Calculated properties

Task: estimate the LAK on r2SCAN geometries result for an In atom (neighbours O at 2.09, 2.10, 2.12, 2.17 and 2.50 Å; nearest metal In at 3.18 Å; 2.4 Å from the defect) at an O vacancy (charge +2; the missing O was bonded to 3 In and 1 Zn; nearest metals In at 2.1 Å, Zn at 2.2 Å, In at 2.4 Å, In at 2.9 Å and Ga at 3.0 Å) in amorphous InGaZnO4 (remark: such values missed their lab check, which had only other elements; a learned potential made the glass).
Answer: indium-115 quadrupolar coupling C_Q 385 MHz and asymmetry η_Q of the quadrupole coupling tensor 0.67